First-principles data

When RhIrO4 in Cmmm is calculated with PBEsol, the longest Ir bond length in the first coordination shell is 1.972 Å.
When orthorhombic HfIr$_{3}$Rh$_{3}$As$_{4}$ in #38 (biaxial ε$_{∥}$ = +1%, (100) plane) is calculated with PBE (remark: doubtful), the longest Ir bond length in the first coordination shell is 2.952 Å.